Simulation summary

When Li interstitial at the perfect 1/3⟨11-20⟩(0001) screw dislocation in hexagonal gallium nitride (GaN) (P63mc, no. 186) (Burgers vector 1/3⟨11-20⟩, line along ⟨11-20⟩, core structure: shuffle set, in the middle of a six-membered ring, one defect per 12.7 Å of line) is calculated with r²SCAN, the d_NN(Li), bulk, q = +1 is 1.94 Å and the Lowdin charge of Li, bulk defect in charge state +1 is 0.83 e.